Simulation summary

Formula	System	Method	Remark	Result
AlN	(Li_Al + Ti_Al) complex, charge +1, spin 1, about C1 symmetry	HSE	the ground state is unsure	total net spin on aluminum atoms 0.00 electrons; total net spin on lithium atoms 0.07 electrons; total net spin on nitrogen atoms 1.93 electrons; total net spin on titanium atoms 0.00 electrons
sapphire (Al2O3)	(C_O + Y_Al) complex, charge -1, spin 1/2, about C1 symmetry	HSE	-	total net spin on aluminum atoms 0.03 electrons; total net spin on carbon atoms 0.76 electrons; total net spin on oxygen atoms 0.14 electrons; total net spin on yttrium atoms 0.07 electrons